Computed values

GLLB-SC run on ordered ZrBr2.5Cl1.5 (P1, no. 1), ε_biax = +2.4% in the (010) plane (remark: doubtful) finished: hole effective mass (harmonic mean over directions) = 1.985 mₑ
GGA-PBE run on Hf2TiRuN4 (Pmmm, no. 47), pressurized to 6 GPa finished: mean atomic volume = 10.6 Å3/atom
r²SCAN run on vysotskite (PdS) (P42/m) finished: bulk elastic modulus = 126 GPa
GFN1-xTB (tight binding) run on ordered Sn0.25Si0.25Ge0.5 (P3m1, no. 156), P3m1 site ordering, fraction of unlike pairs = 33% finished: mean atomic volume = 25.5 Å3/atom
revPBE run on ordered CdSe0.2Te0.8 (C2/m, no. 12) finished: near-Fermi-level density of states (DOS, window half-width ≈ 0.2 eV) = 0.297 states/eV per atom
GGA-PBE run on MnCoNi6 (P4/mmm, no. 123), sheared by +4.5% between the [100] and [001] axes finished: average nearest-neighbor distance ⟨dNN⟩ = 2.443 Å, shortest Ni–neighbor distance in the first coordination shell = 2.430 Å, longest Ni–X distance (X = first-shell neighbor) = 2.608 Å
r²SCAN run on PbSi5N8 (R-3m, no. 166) (remark: without LO-TO splitting) finished: ω_max(Γ) = 902 cm^-1
LDA run on rocksalt silver chloride, initial symmetry P21/m (remark: doubtful: it includes the strain energy of another functional's geometry) finished: E − E_rocksalt = -0.14 meV atom⁻¹